Calculated properties

Crystal  Space group  Case  Theory  Remark  Surface energy [J/m2]
C5H8ON2F4  C2/c  (20-1) facet  r²SCAN+rVV10  -  0.18
Ba1 Sb2 Sn2  R-3m  (01-18) facet  r²SCAN  -  0.33
Ag1 K1 Te1  P63/mmc  (11-22) facet  r²SCAN+rVV10  -  0.51
Cl2 Mg1 P2 Si2  R-3m  (01-18) facet  r²SCAN+rVV10  -  0.64
Ti3SnO8  P2/m  (100) surface  r²SCAN  -  0.62
Pb1 S3  P21/m  (10-3) facet  r²SCAN+rVV10  -  0.24
LaPd2Cd3  P6/mmm  (10-10) surface  r²SCAN  -  0.88
Mg2 Sc6 Zn1  I4/mmm  (109) facet  LDA  -  1.29
As4 Ga2 In2 Te1 Zn1  Cm  (30-2) facet  r²SCAN+rVV10  -  0.69
Al4 Ba1 Cu4  I4/mmm  (103) facet  r²SCAN  -  0.99
Be1 Li1 Sb1  P63mc  (11-20) facet  r²SCAN+rVV10  -  0.83
As1 Co1 Te1  P213  (211) facet, NSP calculation  r²SCAN+rVV10  may be polar  1.29
Na3 O15 Si6 Y1  C2/m  (10-1) facet, alternative termination  r²SCAN  -  1.43
Ho1 Mg1 Sc1  Pnma  (201) facet  PBEsol  -  1.15
Zn3MoN4  Pmn21  (010) surface  r²SCAN  -  0.97
In1 S2 Sn1  R-3m  (11-20) facet  r²SCAN+rVV10  -  0.18
HgAl2SnAs4  I-42m  (110) surface  r²SCAN  -  0.64
CsTi2SbO6  R3  (0001) surface  r²SCAN  -  0.23
Y3InCN  P63mc  (10-11) surface  r²SCAN  -  1.16
Zn2Al3SiAsTe7  Pm  (010) surface  r²SCAN  -  0.44
O4 Pt1 Sn1  I41md  (100) facet  r²SCAN  -  1.47
Ba1 Br3 Cl11 W6  P31c  (11-20) facet  r²SCAN  -  0.19
Al1 Ga3 N4  Pm  (010) facet  r²SCAN  -  2.15
W2OsN  P63/mmc  (0001) surface  r²SCAN  -  2.66
Be1 Os1  P-6m2  (11-20) facet  r²SCAN  perhaps lowered by a distortion  2.37
As3 Cu2 Mn3  I4/mmm  (112) facet  r²SCAN  -  0.74
Cl4 Cu7 S3  I-4m2  (001) facet  r²SCAN  -  0.12
Te3 Ti1  P21/m  (10-3) facet  r²SCAN+rVV10  perhaps lowered by a distortion  0.26
GeSi4C5  I-4m2  (001) surface  r²SCAN  may be polar  2.58
Bi1 O3 Sc1  R3c  (11-20) facet  r²SCAN  perhaps lowered by a distortion  1.09
Cu1 F6 N1 O1  C2  (011) facet  r²SCAN+U+rVV10  -  0.04
H5 Nb6 O7 Ta3  P4/mmm  (100) facet  r²SCAN  -  1.57